Compound  System  Method  Remark  Shortest Cl-Zr bond length between adsorbate and surface [Å]  Shortest Al-O bond length between adsorbate and surface [Å]  Shortest H-bond distance r(H···Cl), surface O-H donor [Å]  Largest-magnitude change in Al-Cl bond length on adsorption (signed) [Å]
AlCl3 adsorbed on hydroxylated m-ZrO2(-111), 4.5 bridging OH nm⁻²  coverage 0.75 per nm², intact  r2SCAN+rVV10  a bond of the surface opens  2.70  1.80  2.39  0.212